DFT results

At the PBEsol level, a (101̄0) slab of GaAu (thickness of about 10 Å, with substitution of the outermost Ga by Si) shows a WF of 4.72 eV. According to rMS-RPBEl, the (11-20) surface of Y3PSe2 (P-3m1) (8.0 Å film) has a WF of 2.72 eV. At the N12 level, the (110) face of cubic SnCoRuMn (F4̄3m) (film thickness 8.6 Å) shows a WF of 4.16 eV. According to HSE06, a (001) slab of AlNi₄ (thickness of about 7 Å, with substitution of the outermost Al by In) (remark: doubtful: the cells may be in different spin or electronic states, so their differences needn't come from the stated change) has a WF of 4.47 eV. At the r2SCAN level, the (001) surface of Pt8Te (I4/mmm) (5.9 Å film) shows a WF of 5.45 eV. At the r2SCAN+D3(BJ) level, a sheet of Hf3TaSe8 (P2/m) (2 layers) shows a WF of 5.06 eV. According to HSE06, the (010) face of orthorhombic IrTi₃ (Immm) (film thickness 6.6 Å) has a WF of 4.55 eV. At the r2SCAN level, the (100) surface of Ta2Co (I4/mcm) (12.1 Å film) shows a WF of 3.59 eV. At the PBEsol level, the (001) face of tetragonal Pd₂Te (I4/mmm) (film thickness 16.5 Å) shows a WF of 4.37 eV. According to GAM, the (010) face of orthorhombic TiTa₄C₅ (Immm) (film thickness 8.8 Å) has a WF of 3.43 eV. At the r2SCAN level, the (101̄0) face of trigonal Nb₂HfC₃ (P3̄m1) (film thickness 5.5 Å) shows a WF of 4.30 eV. At the rev-vdW-DF2 level, a (100) film of Y4ScSb5 (about 14 Å thick ({310} on the underlying cubic axes), with Lu for the outermost Y) shows a WF of 4.42 eV. At the LDA level, the (110) surface of HfTiNbSi6 (Imm2) (9.1 Å film) shows a WF of 4.15 eV. At the r2SCAN level, the (100) face of tetragonal Sc₂KRbAs₂O (I4mm) (film thickness 10.8 Å) shows a WF of 2.52 eV. At the r2SCAN level, the (100) face of monoclinic Hf₃C₂O (C2/m) (film thickness 4.9 Å) shows a WF of 2.90 eV. According to PBEsol, a (101) slab of Al₅Cu₂ (ca. 8 Å thick) has a WF of 4.13 eV. At the HSE06 level, the (110) surface of Zr5C2N3 (I4/mmm) (4.6 Å film) shows a WF of 2.27 eV. According to HSE06, a (0001) slab of Sn₃Cu₂ (thickness of about 8 Å, with substitution of the outermost Cu by Ni) (remark: doubtful: this k-mesh is coarse for a metal) has a WF of 4.08 eV. At the r2SCAN level, the (100) face of tetragonal NbSe₄ (P4/mcc) (film thickness 17.6 Å) shows a WF of 5.49 eV. At the LDA level, the (100) surface of Mo2CoB2 (Immm) (11.0 Å film) shows a WF of 4.45 eV. According to LDA, the (100) face of tetragonal Cu₃SbTe₄ (I4̄2m) (film thickness 12.1 Å) has a WF of 5.04 eV. According to HISS, the (101) face of tetragonal Ni₂SrSi₂ (I4/mmm) (film thickness 3.7 Å) has a WF of 4.54 eV. According to rev-vdW-DF2, a (001) slab of Au₂Sr₃Ge₂ (around 14 Å in thickness, indices relative to the ordered structure's axes) has a WF of 3.20 eV. At the HSE06 level, the (010) face of monoclinic TiCoScSi₂ (C2/m) (film thickness 5.8 Å) shows a WF of 4.16 eV. According to vdW-DF-cx, the (112̄0) face of rhombohedral CuNiF₆ (R3̄) (film thickness 9.7 Å) has a WF of 8.84 eV. According to r2SCAN, the (101) face of tetragonal Mo₅V₄Ta (P4/mmm) (film thickness 9.0 Å) has a WF of 3.95 eV. According to OFR2, the (101̄0) face of hexagonal RhMn₅ (P6̄2m) (film thickness 15.1 Å) has a WF of 4.32 eV. According to r2SCAN, the (010) face of monoclinic Cr₂Y₂C₃ (C2/m) (film thickness 8.4 Å) has a WF of 3.52 eV. At the r2SCAN+SOC level, the (110) face of tetragonal Zn₃AgRh₂ (P4/mmm) (film thickness 8.6 Å) shows a WF of 4.66 eV. At the SOGGA level, the (100) face of tetragonal Pt₂PuSi₂ (P4/nmm) (film thickness 4.2 Å) (remark: not the ground state) shows a WF of 4.29 eV. At the optPBE-vdW level, the (101) face of tetragonal Sn₂Pd₄Ca (I4/mcm) (film thickness 14.5 Å) shows a WF of 4.30 eV. At the PBEsol level, a (010) slab of La₂C₂O (≈9-Å-thick layer with the outermost C substituted by N, indices in the ordered crystal's lattice basis) shows a WF of 1.79 eV.